Computed values

ordered In0.2Ga0.8P0.4As0.6 (space group Imm2, orthorhombic), -1% uniaxial strain along [010] by PET-OMat-S (machine-learned potential) -> energy difference ΔE with respect to the unstrained lattice 0.754 meV/atom, σ_uniaxial (tensile > 0) -1.054 GPa